crystal & symmetry & case & functional & remark & result \\
\hline
reaction [Au(H₂O)₄]³⁺ + NH₃ ⇌ [Au(NH₃)(H₂O)₃]³⁺ + H₂O in aqueous solution & - & - & ωB97M-V/SMD//B3LYP-D4 with no outer waters & this method missed its lab check; the method's mean absolute error on like measurements is 8.1 log units & log stability constant (log₁₀ K) at 25 °C 22.5; standard Gibbs free energy of reaction at 25 °C -128.7 kJ/mol \\
Si(100)-(2×1), with one Cl on each dimer atom & - & Si atom (in SiH3; bonded to 3 H, and to Si of the surface) of reacted Si2H6 (split into ClH3Si (with Cl from the slab, with no bond to the surface) and SiH3 (on Si)), coverage 0.85 per nm² & PBEsol ΔSCF on r2SCAN+rVV10 geometries & its lab check passed, but had no case like this; other products may be lower & EB(Si 2p3/2) (adsorbate-free surface E_vac = 0, calibrated to one experimental line) 105.27 eV; Si 2p3/2 binding energy shift relative to the substrate peak 0.26 eV \\
MoP (molybdenum monophosphide) & P6̄m2 & freestanding (0001) thin film (t = 0.8 nm), 5 atomic layers, both faces Mo-terminated, 300 K, current along [1-100] & RPBE on rescaled r2SCAN geometries & not checked against measurements; functionals differ widely on its moments & ballistic Landauer conductance per width 10.2 G₀/nm; ballistic electrical conductance divided by cross-section area 0.990 ×10¹⁵ S/m²; per-area ballistic conductance ratio (G/A)/(G/A)_bulk 1.66; bulk-normalized conductivity (CRTA, same τ as bulk) 0.854 \\
aqueous GeF₃-OGe(OH)₃ + HCl reaction (Ge–O cleavage, GeO₂ cluster model) & - & 3 further explicit waters, etchant at 1 mol/L, its parts already together, associative path & ωB97M-V/SMD//B3LYP-D4 & this method missed its lab check & gas-phase electronic contribution to ΔG‡ at 25 °C -9.8 kJ/mol; solvation part of ΔG_act (continuum model, T = 25 °C) 32.4 kJ/mol; zero-point correction to the Gibbs free energy barrier at 25 °C 0.1 kJ/mol; ΔH_therm contribution to ΔG‡(25 °C) -2.4 kJ/mol; −TΔS contribution to ΔG‡ at 25 °C 4.4 kJ/mol \\
regular Zn-O bond near the a-SiO₂/a-InGaZnO₄ interface & - & 0.6 Å into the amorphous SiO2 from interface 1, total charge 0, reaction: Zn-O + HF → Zn-F + H-O & HSE06 & one path at one site in one model; an end point may not be fully relaxed; not checked against measurements & Ea (forward) 1.30 eV; backward barrier 0.09 eV; reaction energy ΔEr (EFS − EIS) 1.20 eV \\
CuAl₂ (copper dialuminide) & I4/mcm & interstitial H (Hᵢ), another low site, H next to 2 Al, 1.40 Å from the nearest ideal Al site & RPBE on rescaled r2SCAN geometries & not checked against measurements & ΔE without ZPE vs. the lowest-energy r2SCAN site (H next to 2 Al) 0.00 eV \\
clean Rh(111) surface & - & C atom (in CH3; bonded to 3 H, and to 2 Rh of the surface) of reacted GaMe3 (split into CH3Ga (on Rh) and 2 × CH3 (on Rh)), coverage 1.01 per nm² & r2SCAN ΔSCF on r2SCAN+rVV10 geometries & not checked against measurements; other products may be lower & C 1s XPS chemical shift vs. gas-phase Ga(CH3)3 (C bonded to 3 H and Ga) after adding the surface's pre-adsorption work function -0.65 eV; initial-state part of the C 1s shift (relative to C bonded to 3 H and Ga in gaseous GaMe3, after adding the adsorbate-free surface's work function) 2.51 eV; final-state (screening) part of the C 1s shift (relative to C bonded to 3 H and Ga in gaseous GaMe3, after adding the adsorbate-free surface's work function) -3.16 eV \\
amorphous multicomponent oxide with In, Ga and Zn cations in a mole ratio of 2:2:1 & - & O atom (bonded to 1 In, 1 Ga and 2 Zn; 3.51 Å from the defect) at interstitial H (charge +1; as a hydroxyl; nearest metals Ga at 2.3 Å, Ga at 2.3 Å, Zn at 2.4 Å, Zn at 2.5 Å and In at 2.6 Å) & LAK on r2SCAN geometries & such values missed their lab check; a learned potential made the glass; includes a lasting rearrangement of the glass & nuclear quadrupole coupling constant C_Q of ¹⁷O 2.31 MHz \\
Σ41 (540)[001] symmetric tilt grain boundary in fcc Au & - & - & RPBE & the same calculation in r2SCAN missed its lab check; may depend on the cell's size; sensitive to the k-points & grain boundary energy 0.211 J/m² \\
monoclinic hafnium dioxide & - & Se substitutional on O (Se(O)), on the O site with 3 Hf neighbours at a mean 2.08 Å, net spin 1 μB at charge +3 and 0 μB at charge +2 & r2SCAN & it has rearranged away from the named sites; one charge is never the lowest (negative U); this method missed its lab check & triple donor level (3+/2+) above Ev 0.57 eV; triple donor level (3+/2+) below Ec 4.02 eV \\
formation of SiOC(CH₃)(CHC(CH₃)(O))* and CH₃* from Si(CH₃)(OC(CH₃)(CHC(CH₃)(O)))* on the (110) surface of molybdenum & - & - & RPBE//rev-vdW-DF2 & not checked against measurements & reaction energy with each species adsorbed separately 0.61 eV \\
4H-carborundum & - & P substitutional on Si neighboring interstitial N (P(Si)–Nᵢ), 4H polytype, charge +1, spin 1/2, on the quasi-cubic site of Si, about C1 symmetry, nucleus: Si with 1 N at 1.72 Å and 3 C at 1.84 to 1.91 Å, 2.53 Å from the atom with the most spin, mean of 2 alike & DD-PBE0 on HSE06 geometries & - & Voronoi atomic spin population ρ 0.024 electrons \\
free-electron attachment to vapor-phase BCl₂(NH₃) releasing one chlorine atom and leaving BCl(NH₃)⁻ as a loosely bound adduct of its fragments & - & - & PBE0-D3(BJ)//ωB97X-D3(BJ) & not checked against measurements & 0 K thermochemical limit for the reaction 4.54 eV \\
substitutional B at the Mo site 1.7 Å below the Si-terminated (101̄1) surface of hexagonal MoSi₂ & - & B relaxes off the site & BEEF-vdW on rescaled rev-vdW-DF2 geometries & the same calculation in rev-vdW-DF2 missed its lab check on pure metals; reference state: metastable, as the impurity lies lower away from the site & segregation energy E_seg with respect to the same type of site at a depth of 4.6 Å (negative if this site is favoured) -2.01 eV \\
the reaction NH2NH* → NHNH* + H* on Ru(0001) & - & - & RPBE//rev-vdW-DF2 & not checked against measurements & reaction energy with each species adsorbed separately 0.05 eV \\
amorphous multicomponent oxide with In, Ga and Zn cations in a mole ratio of 1:1:2 & - & O atom (bonded to 1 In, 1 Ga and 1 Zn; 3.91 Å from the defect) at interstitial H (charge -1; as a hydroxyl; nearest metals Zn at 2.4 Å, Zn at 2.5 Å, Zn at 2.6 Å, In at 2.8 Å and Zn at 3.1 Å) & r2SCAN & not checked against measurements; a learned potential made the glass; it may ionize in a larger cell; metals trap two of the electrons, and in HSE06 such forms are almost never as stable as charge +1; without the cell's charged background, about 0.2 eV higher per unit of positive charge; with the core hole its sign may differ & O 1s XPS binding energy shift (initial-state approximation) referenced to the mean of all O sites in the defect-free film -0.32 eV; initial-state O 1s core-level binding energy shift relative to the same atom in the defect-free structure 0.02 eV \\
amorphous Si₃N₄ bearing 4.3 NH₂ groups and 4.3 NH groups per square nanometer & - & Cl atom (bonded to Si; accepting an H bond from N; Cl-Si 2.08 Å; one of 2 alike) of intact adsorbed SiHCl3, coverage 0.86 per nm² & r2SCAN+rVV10 & one small patch, and a learned potential made the glass; the surface is metastable, as it has a lower form & H···A contact length of the accepted hydrogen bond (D = N) 2.55 angstrom; vertical distance above the highest heavy atom of the adsorbate-free surface 1.3 angstrom \\
an extra Ti atom in amorphous Ru70Ta30 & - & relaxed from the largest voids, mean over sites & PBEsol on r2SCAN geometries & not checked against measurements; a learned potential made the glass & E_sol vs. bulk Ti -0.83 eV \\
Si–Cl bond cleavage by F⁻ in Si(SiH₃)₃–Cl (a cluster model of halogen-etched silicon) in aqueous solution & - & 1 further explicit water, etchant at 1 mol/L, associative path & r2SCAN-D4/SMD//B3LYP-D4 & this method missed its lab check; no saddle was found, so a constrained structure stands in for it; with so few waters the separated reactants lie too high, so the etchant seems too reactive & G_rel of the 1st TS (forming Si–F bond, 25 °C, zero at separated reactants) 25.1 kJ/mol; Gibbs free energy of TS2 (Si–Cl bond cleavage) relative to the separated reactants at 25 °C -21.7 kJ/mol \\
amorphous InGaZnO4 of low density (5.53 g/cm³) & - & In atom (bonded to 4 O and 1 H; to 5 O without the defect; 1.92 Å from the defect) at an O vacancy holding one H (charge -1; as H on metal; the missing O was bonded to 3 In and 1 Ga; nearest metals Zn at 1.4 Å, In at 1.8 Å, In at 2.3 Å, Ga at 3.0 Å and Ga at 3.5 Å) & r2SCAN & such values missed their lab check, which had only other elements; a learned potential made the glass; metals trap two of the electrons, and in HSE06 such forms are almost never as stable as charge +1; includes a lasting rearrangement of the glass; the sign means little, as η is near 1 & QCC C_Q for In-115 235 MHz; quadrupolar asymmetry parameter ηQ 0.92 \\
amorphous SiO₂ with 4.1 OH per 100 Å² of surface & - & reaction O-H* + AlMe2(OiPr) → O-AlMe2* + iPrOH (AlMe2(OiPr) = isopropoxodimethylaluminium) at a full inhibitor layer of (dimethylamino)trimethylsilane (bound by SiMe3(NMe2) + H* → SiC3H9* + C2H7N; 2.8 per nm²), 1.45 nm² cell, gas at 10 Pa & transition-state theory on ωB97M-V//r2SCAN+rVV10 & not checked against measurements; one patch of a glass that a learned potential made; the slab has a lower form; with estimated vibrations & activation energy for reaction out of the adsorbed state from the Arrhenius equation at 250 °C 0.63 eV; log10 of the rate constant from the adsorbed state in s⁻¹ at 250 °C 3.0; decadic logarithm of the reverse reaction rate constant, k in s⁻¹, at 250 °C 4.2; log10 of the probability of reaction per gas-surface collision at 250 °C -8.5 \\
NH₃(ads) on nitrogen-terminated ε-TaN(101̄1) & - & - & rev-vdW-DF2 & - & vibrational zero-point energy change accompanying adsorption 0.11 eV; net charge of the adsorbed species by Bader analysis 0.08 e; work-function difference between the surface with and without the adsorbate, one adsorbate per 1.12 nm² -0.80 eV; highest harmonic vibrational frequency of the adsorbate 3448 cm⁻¹ \\
a-SiN:H ([H] = 20 at.%, cell composition Si₄₄N₆₂H₂₆) & - & one CH4 molecule, at one cell's bottleneck, in a ring of 6 Si and 6 N atoms, centred 1.77 Å from the nearest atom of the undisturbed glass, closest contact H to H 1.62 Å, at the transition state & r2SCAN+rVV10 & the glass is a bond-switching model & net Bader charge on the molecule -0.06 e; greatest distance between bonded atoms of the molecule 1.082 angstrom; Δr_max of the host atoms 1.25 angstrom; glass strain energy 1.23 eV \\
a-SiBCN (8 at.% H, Si₂₈B₂₄N₅₄C₈H₁₀ supercell) & - & reaction Si-C + HBr → Si-Br + H-C of one molecule with one Si-C bond, at one 1.93 Å bond picked for a low transition state, with the attacked Si bonded to 3 N and 1 C, and the leaving C to 2 B and 2 Si at angles of 95°, 112° and 129° to the bond & PBE0-D3(BJ) on r2SCAN+rVV10 geometries & the glass is a bond-switching model; this glass's gap and easiest reactions may be those of defects & calculated electronic gap of the cell at k = 0 before the gas molecule enters 4.30 eV; calculated Γ-point electronic gap of the cell in the initial state (molecule in place, not yet reacted) 4.29 eV; calculated transition-state band gap at Γ 4.17 eV; calculated HOMO–LUMO gap of the product cell at Γ 4.31 eV \\
gaseous GeOBr⁺ & - & rearranged, cation of: bromooxogermanium & ωB97M-V//ωB97X-D3(BJ) & - & spin multiplicity of the ground state 1 \\
GaN (wurtzite), Sc content 4.17% of cation sites & - & stress-free, one quasi-random Ga46Sc2N48 cell, single domain & r2SCAN+rVV10 & - & piezoelectric tensor component e33 at fixed internal coordinates -0.88 C/m2; internal-strain part of the piezoelectric stress constant e33 1.75 C/m2; clamped-ion elastic constant C33 451 GPa \\
In-Zn-O in the amorphous phase (In:Zn at. ratio 1:2) & - & In atom (neighbours O at 2.08, 2.08, 2.13, 2.13 and 2.18 Å; nearest metal Zn at 2.98 Å; 3.24 Å from the defect) at interstitial H (charge 0; as H on metal; nearest metals Zn at 1.8 Å, Zn at 1.8 Å, Zn at 1.9 Å, Zn at 2.8 Å and In at 3.2 Å) & r2SCAN & a learned potential made the glass; this method's Ga and In couplings were 30 to 70% too small in two measured radicals; the isotropic part lacks core polarization; this form is never the stable one in HSE06 & ¹¹⁵In hyperfine tensor average (Axx + Ayy + Azz)/3 -33.1 MHz; ¹¹⁵In hyperfine coupling tensor principal component (smallest in magnitude) -32.7 MHz; ¹¹⁵In hyperfine interaction along the principal axis of second-strongest coupling -33.1 MHz; ¹¹⁵In hyperfine interaction along the principal axis of strongest coupling -33.4 MHz \\
a free-standing (111) film of 3 cation layers cut from polar orthorhombic (Pca21) Hf0.5Zr0.5O2 & - & polar axis c, Hf and Zr in alternate planes, with 1 × (OH⁻ added on the positive face and H⁺ added on the negative face) per 45 Å² cell & one-shot HSE06 on r2SCAN+rVV10 orbitals and geometries & not checked against measurements & surface formation energy (mean of both faces, relative to the crystal and free H2O at 0 K) 0.95 J/m²; energy measured from the monoclinic (P21/c) bulk and a reservoir of free H₂O at 0 K 514.6 meV per cation; E_rel of the parent crystal (reference: bulk monoclinic P21/c) 66.1 meV per cation; reaction energy ΔE per +/− charge pair deposited on the surfaces of the adsorbate-free slab, with H₂O as reactant (negative if downhill) -1.628 eV \\
CH₃CH₂CH₂/PtSi(011), Si-terminated, axes b < a < c & - & - & rev-vdW-DF2 & - & net charge of the adsorbed species by Bader analysis -0.60 e; work-function difference between the surface with and without the adsorbate, one adsorbate per 1.58 nm² -0.23 eV; highest harmonic vibrational frequency of the adsorbate 3007 cm⁻¹ \\
reactant adduct in the vapor-phase ligand-exchange step MoOCl₃ + SiH₂I₂ → MoOCl₂I + SiH₂ClI & - & doublet & ωB97X-D3(BJ) & - & Mo-Cl internuclear distance for the bond broken in going from reactants to products 2.31 angstrom; Mayer bond order of the Mo–Cl bond broken in the reaction 0.91; Si-I internuclear distance for the bond broken in going from reactants to products 2.47 angstrom; Mayer bond order of the Si–I bond broken in the reaction 0.98; Mo-I internuclear distance for the bond formed in going from reactants to products 2.83 angstrom; Mayer bond order of the Mo–I bond formed in the reaction 0.55 \\
lone Mo adatom on a single pseudomorphic Mo layer supported on Ta(110) & - & - & transition-state theory on PBEsol with r2SCAN+rVV10's prefactor & not checked against measurements; the added element's arrangement is assumed; the prefactor is assumed, and may be tenfold off & adatom-surface atom exchange rate per path at 25 °C 4.9e-10 s⁻¹; adatom-surface atom exchange rate per path at 100 °C 1e-05 s⁻¹; adatom-surface atom exchange rate per path at 250 °C 0.84 s⁻¹; adatom-surface atom exchange rate per path at 400 °C 450 s⁻¹ \\
CH₃CHCH₂* on the Mo/N-terminated β-Mo₂N(001) surface & - & - & RPBE//rev-vdW-DF2 & the same calculation in rev-vdW-DF2 missed its lab check & E_ads (negative if bound) -0.19 eV; ΔEf [CH₄(g)/H₂(g) reference] 2.85 eV \\